formula	symmetry	system	theory	remark	ionization energy [eV]
Al<sub>2</sub>N<sub>4</sub>SnZn (010) surface	Pc	-	r²SCAN	-	5.62
I<sub>3</sub>Nb (010) surface	Pmmn	-	r2SCAN+rVV10	-	4.99
LuO<sub>3</sub>Y (10-10) surface	P6<sub>3</sub>/mmc	-	r²SCAN	-	5.44
ordered Sr<sub>0.5</sub>Ca<sub>0.5</sub>AgAs (10-11) surface	P-3m1	-	r2SCAN+rVV10	-	3.04
DyS<sub>3</sub>Sc (121) surface	Pnma	-	r²SCAN	4f levels left out	6.18
fergusonite NbO<sub>4</sub>Tb (010) surface	-	-	r²SCAN	4f levels left out	7.72
AlO<sub>4</sub>W (010) surface	Pmn2<sub>1</sub>	-	r2SCAN+U	-	7.41
AlNaTe<sub>2</sub> (100) surface	Ibam	-	r2SCAN+rVV10	-	5.88
ordered InAs<sub>0.2</sub>P<sub>0.8</sub> (120) surface	I-4	-	r2SCAN+rVV10	-	5.35
MoO<sub>6</sub>Pb<sub>3</sub> (001) surface	P-1	-	r²SCAN	-	6.94
CsLuGeO4	Pna21	(100) surface	r²SCAN	-	5.46
Y2O2(CO3)	Cmcm	(110) surface	r²SCAN	-	6.70
CaIrO3-type Al2O3	Cmcm	(041) surface	r²SCAN	-	6.66
As<sub>4</sub>Si<sub>3</sub> (001) surface	I-42m	-	r2SCAN+rVV10	-	5.15
InGeTe	R-3m	(0001) surface	r2SCAN+rVV10	-	5.35
Br<sub>2</sub>Ge (10-14) surface	R-3m	-	r2SCAN+D4	-	6.24
wadeite-type O<sub>9</sub>Si<sub>3</sub>TiTl<sub>2</sub> (10-10) surface	-	-	r²SCAN	-	6.24
As<sub>2</sub>Ge (001) surface	P-42<sub>1</sub>m	-	r²SCAN	-	5.60
CdCl<sub>2</sub> (0001) surface	R-3m	-	r2SCAN+rVV10	-	8.32
CuRbSe (11-22) surface	P-6m2	-	r2SCAN+rVV10	-	2.89
Ga<sub>2</sub>HgP<sub>4</sub>Si (102) surface	I-42m	-	r²SCAN	-	5.59
InSnTaO6	P42nm	(110) surface	r²SCAN	-	6.80
HgIn<sub>2</sub>P<sub>4</sub>Sn (103) surface	I-42m	-	r²SCAN	-	5.08
GaSSi (0001) surface	R-3m	-	r2SCAN+D4	-	5.58